DFT results

Calculations on Au$_5$Sn/gallium nitride (0001) with r2SCAN with HSE06 band edges (remark: this method failed its lab check) yield a φ$_{Bn}$ of 0.79 eV and a φ$_{Bp}$ of 2.36 eV. With r2SCAN meta-GGA, we obtain for silicon occupying the germanium site at the interface of GaAs grown on (001)-oriented germanium (1.55 x 10^14 cm^-2) a ΔE vs. main interface site (Ge site, Ge interior) of 0.07 eV, an E(Ge site, 7th Ge atomic layer) − E(main interface site) of 0.07 eV, a ΔE (substituting for Ge in Ge atomic layer 3, relative to the main interface site) of 0.06 eV, an energy for Ge-site substitution in the second atomic layer of Ge with respect to the main interfacial site of 0.10 eV and an energy on the substitutional site in the first atomic layer of Ge relative to the main interface site of 0.00 eV.